DFT results

Crystal	Space group	Functional	Result
Ir$_2$Sc$_3$Zn	P4/mmm	hybrid DFT (HSE06)	arithmetic mean of the Voigt and Reuss shear moduli 83.82 GPa; VRH Young's modulus 207.1 GPa; c$_{11}$ 257.4 GPa; c$_{12}$ 63.96 GPa; c$_{13}$ 88.90 GPa; c$_{33}$ 183.3 GPa
GaAlIn2SbAs3	Pmm2	DFT (PBEsol)	arithmetic mean of the Voigt and Reuss shear moduli 29.84 GPa; VRH Young's modulus 76.28 GPa; Poisson's ratio from the Hill-averaged bulk and shear moduli 0.278; theoretical Vickers hardness (H$_v$, empirical model) 4.506 GPa; aggregate compressional wave velocity V$_P$ 4.314 km/s; S-wave velocity of the polycrystalline material 2.392 km/s